| Compound | Case | Method | Remark | Result |
|---|---|---|---|---|
| a-In-Zn-O (cation ratio In:Zn = 5:1) | In atom (bonded to 5 O; to 6 O without the defect; 2.53 Å from the defect) at an O vacancy holding one H (charge +1; as H on metal; the missing O was bonded to 4 In; nearest metals In at 2.0 Å, In at 2.4 Å, In at 2.5 Å, In at 2.7 Å and Zn at 3.1 Å) | LAK on r2SCAN geometries | such values missed their lab check, which had only other elements; a learned potential made the glass | QCC C_Q for In-115 334 MHz |
| a-InGaZnO (In:Ga:Zn = 1:1:2) | In atom (bonded to 6 O; 3.74 Å from the defect) at interstitial H (charge -1; as H on metal; nearest metals Zn at 1.6 Å, In at 1.9 Å, Ga at 2.5 Å, Ga at 3.0 Å and Ga at 3.4 Å) | r2SCAN | such values missed their lab check, which had only other elements; a learned potential made the glass; usually not the lowest form at this charge; includes a lasting rearrangement of the glass | QCC C_Q for In-115 135 MHz; quadrupolar asymmetry 0.48 |
| a-InGaZnO (In:Ga:Zn = 1:4:1) | In atom (bonded to 6 O; 3.63 Å from the defect) at an O vacancy holding one H (charge -1; as H on metal; the missing O was bonded to 1 In and 2 Ga; nearest metals Ga at 1.8 Å, Ga at 2.0 Å, In at 2.5 Å, Zn at 3.3 Å and Ga at 3.4 Å) | LAK on r2SCAN geometries | such values missed their lab check, which had only other elements; a learned potential made the glass; it may ionize in a larger cell; metals trap two of the electrons, and in HSE06 such forms are almost never as stable as charge +1 | QCC C_Q for In-115 155 MHz |
| a-In-Ga-O (cation ratio In:Ga = 3:1) | In atom (bonded to 5 O and 1 H; to 6 O without the defect; 2.03 Å from the defect) at an O vacancy holding one H (charge -1; as H on metal; the missing O was bonded to 3 In and 1 Ga; nearest metals In at 1.9 Å, In at 2.0 Å, Ga at 2.1 Å, In at 2.7 Å and Ga at 3.7 Å) | HSE06 on r2SCAN geometries | such values missed their lab check, which had only other elements; a learned potential made the glass; it may ionize in a larger cell; metals trap two of the electrons, and in HSE06 such forms are almost never as stable as charge +1 | QCC C_Q for In-115 -278 MHz |
| a-In-Ga-O (cation ratio In:Ga = 1:5) | In atom (bonded to 5 O and 1 H; to 5 O without the defect; 2.26 Å from the defect) at an O vacancy holding one H (charge +1; as H on metal; the missing O was bonded to 1 In and 2 Ga; nearest metals Ga at 1.8 Å, In at 2.3 Å, Ga at 3.0 Å, Ga at 3.6 Å and Ga at 3.7 Å) | LAK on r2SCAN geometries | such values missed their lab check, which had only other elements; a learned potential made the glass; includes a lasting rearrangement of the glass | QCC C_Q for In-115 -296 MHz |
| a-In-Ga-O (cation ratio In:Ga = 1:1) | In atom (bonded to 5 O; 3.84 Å from the defect) at interstitial H (charge -1; as a hydroxyl; nearest metals Ga at 2.4 Å, Ga at 2.6 Å, Ga at 2.6 Å, In at 2.7 Å and In at 3.4 Å) | r2SCAN | such values missed their lab check, which had only other elements; a learned potential made the glass; metals trap two of the electrons, and in HSE06 such forms are almost never as stable as charge +1; the sign means little, as η is near 1 | QCC C_Q for In-115 -287 MHz; quadrupolar asymmetry 0.96 |
| a-InGaZnO (In:Ga:Zn = 1:2:1) | In atom (with a share of the trapped electrons; neighbours O at 2.21, 2.26 and 2.31 Å; nearest metal Zn at 2.75 Å; 1.64 Å from the defect) at an O vacancy holding one H (charge -1; as H on metal; the missing O was bonded to 1 In, 1 Ga and 1 Zn; nearest metals In at 1.6 Å, Zn at 1.9 Å, Ga at 2.1 Å, Ga at 3.1 Å and Ga at 3.3 Å) | r2SCAN | such values missed their lab check, which had only other elements; a learned potential made the glass; it may ionize in a larger cell; metals trap two of the electrons, and in HSE06 such forms are almost never as stable as charge +1; includes a lasting rearrangement of the glass | QCC C_Q for In-115 -238 MHz; quadrupolar asymmetry 0.32 |
| amorphous In-Ga-Zn oxide (In:Ga:Zn = 4:1:1) | In atom (bonded to 5 O; 3.57 Å from the defect) at an O vacancy (charge +2; the missing O was bonded to 3 In and 1 Ga; nearest metals Ga at 2.3 Å, In at 2.6 Å, In at 2.6 Å, In at 2.6 Å and Zn at 2.7 Å) | r2SCAN | such values missed their lab check, which had only other elements; a learned potential made the glass | QCC C_Q for In-115 187 MHz; quadrupolar asymmetry 0.84 |